Computed values

r²SCAN run on a-InGaZnO₄ model prepared by cooling at 270 K/ps, O atom (bonded to 1 In, 1 Ga and 1 Zn; 2.57 Å from the defect) at an O vacancy holding one H (charge -1; as H on metal; the missing O was bonded to 2 In, 1 Ga and 1 Zn; nearest metals Ga at 1.8 Å, Zn at 1.9 Å, In at 2.3 Å, In at 3.5 Å and In at 3.6 Å) (remark: such values missed their lab check; a learned potential made the glass; metals trap two of the electrons, and in HSE06 such forms are almost never as stable as charge +1; includes a lasting rearrangement of the glass) finished: quadrupole coupling C_Q of ¹⁷O = 5.05 MHz, field-gradient asymmetry η = 0.45
r²SCAN run on a-Ga₂O₃, O atom (bonded to 3 Ga; 3.83 Å from the defect) at interstitial H (charge -1; as H on metal; nearest metals Ga at 1.6 Å, Ga at 2.0 Å, Ga at 2.7 Å, Ga at 2.8 Å and Ga at 3.2 Å) (remark: such values missed their lab check; a learned potential made the glass; usually not the lowest form at this charge) finished: quadrupole coupling C_Q of ¹⁷O = 5.60 MHz, field-gradient asymmetry η = 0.44
r²SCAN run on amorphous In-Ga-Zn-O (In:Ga:Zn = 2:1:1), O atom (bonded to 1 In, 1 Ga and 1 Zn; 2.66 Å from the defect) at an O vacancy holding two H (charge +2; as one H on metal and a hydroxyl; the missing O was bonded to 2 Ga and 1 Zn; nearest metals Ga at 1.8 Å, Ga at 1.9 Å, Zn at 2.1 Å, Ga at 2.5 Å and Ga at 3.7 Å) (remark: such values missed their lab check; a learned potential made the glass) finished: quadrupole coupling C_Q of ¹⁷O = 5.50 MHz, field-gradient asymmetry η = 0.13
LAK on r2SCAN geometries run on a-In-Zn-O (cation ratio In:Zn = 1:2), O atom (bonded to 2 In and 2 Zn; 3.56 Å from the defect) at an O vacancy holding one H (charge -1; as H on metal; the missing O was bonded to 2 In and 2 Zn; nearest metals Zn at 1.9 Å, Zn at 2.0 Å, In at 2.2 Å, In at 2.4 Å and Zn at 3.3 Å) (remark: such values missed their lab check; a learned potential made the glass; it may ionize in a larger cell; metals trap two of the electrons, and in HSE06 such forms are almost never as stable as charge +1) finished: quadrupole coupling C_Q of ¹⁷O = -1.77 MHz
r²SCAN run on amorphous In-Ga oxide (In:Ga = 1:1), O atom (bonded to 3 In and 1 Ga; 3.37 Å from the defect) at an O vacancy (charge 0; the missing O was bonded to 3 In; nearest metals In at 1.7 Å, In at 1.9 Å, In at 2.6 Å, Ga at 3.4 Å and Ga at 3.5 Å) (remark: such values missed their lab check; a learned potential made the glass; the sign means little, as η is near 1) finished: quadrupole coupling C_Q of ¹⁷O = -2.50 MHz, field-gradient asymmetry η = 0.92
r2SCAN with semicore states run on a-In-Ga-O (cation ratio In:Ga = 3:1), O atom (bonded to 4 In at 2.09 to 2.24 Å), non-defective cell, melt-quench realization 2 (remark: such values missed their lab check; a learned potential made the glass) finished: quadrupole coupling C_Q of ¹⁷O = 2.92 MHz
LAK on r2SCAN geometries run on amorphous In-Ga-Zn oxide (In:Ga:Zn = 2:2:1), O atom (bonded to 2 In and 1 Ga at 1.88 to 2.19 Å), defect-free, quenched sample 6 (remark: such values missed their lab check; a learned potential made the glass) finished: quadrupole coupling C_Q of ¹⁷O = 4.32 MHz
LAK on r2SCAN geometries run on amorphous In-Ga-Zn-O (In:Ga:Zn = 2:1:3), O atom (bonded to 1 In, 1 Ga and 2 Zn; to 1 In, 1 Ga and 1 Zn without the defect; 3.40 Å from the defect) at an O vacancy (charge 0; the missing O was bonded to 2 In, 1 Ga and 1 Zn; nearest metals Ga at 1.7 Å, In at 2.1 Å, In at 2.4 Å, Zn at 2.7 Å and Zn at 2.9 Å) (remark: such values missed their lab check; a learned potential made the glass; it may ionize in a larger cell) finished: quadrupole coupling C_Q of ¹⁷O = 2.90 MHz
LAK on r2SCAN geometries run on amorphous In-Ga-Zn-O (In:Ga:Zn = 1:2:1), O atom (bonded to 3 In and 1 Ga at 2.04 to 2.22 Å), non-defective cell, melt-quench realization 4 (remark: such values missed their lab check; a learned potential made the glass) finished: quadrupole coupling C_Q of ¹⁷O = 1.41 MHz
r2SCAN with semicore states run on amorphous In-Ga-Zn-O (In:Ga:Zn = 2:1:2), O atom (bonded to 1 In and 3 Zn at 1.91 to 2.14 Å), non-defective cell, melt-quench realization 1 (remark: such values missed their lab check; a learned potential made the glass) finished: quadrupole coupling C_Q of ¹⁷O = 1.66 MHz
HSE06 on r2SCAN geometries run on amorphous In-Ga-Zn-O (In:Ga:Zn = 4:2:3), O atom (bonded to 1 In, 1 Ga and 2 Zn; to 2 In and 2 Zn without the defect; 2.65 Å from the defect) at an O vacancy (charge +2; the missing O was bonded to 1 In, 1 Ga and 1 Zn; nearest metals Zn at 2.2 Å, In at 2.2 Å, Ga at 2.3 Å, Zn at 3.3 Å and In at 3.4 Å) (remark: such values missed their lab check; a learned potential made the glass) finished: quadrupole coupling C_Q of ¹⁷O = 2.68 MHz
LAK on r2SCAN geometries run on amorphous In-Ga-Zn oxide (In:Ga:Zn = 1:1:2), O atom (bonded to 2 Ga and 1 Zn; 2.60 Å from the defect) at an O vacancy holding one H (charge +1; as H on metal; the missing O was bonded to 2 Ga and 1 Zn; nearest metals Ga at 1.8 Å, Ga at 2.1 Å, Ga at 3.2 Å, Zn at 3.4 Å and Zn at 3.4 Å) (remark: such values missed their lab check; a learned potential made the glass; includes a lasting rearrangement of the glass) finished: quadrupole coupling C_Q of ¹⁷O = 4.69 MHz